Sc on Hf's site next to Ti on Hf's site in HfO2 (space group Pca21) (charge 0, spin 1/2, about C1 symmetry, nucleus: Ti with 7 O at 1.98 to 2.28 Å, part of the defect, 2.03 Å from the atom with the most spin) was studied in HSE06 (remark: transition-metal guests' couplings missed their lab check; a lower, rearranged state exists; much of the isotropic part may be the PAW potential's error; the electron may be partly the host's own; the orbital term is left out, and may be large), where its A_iso(⁴⁷Ti) equals 4.20 MHz.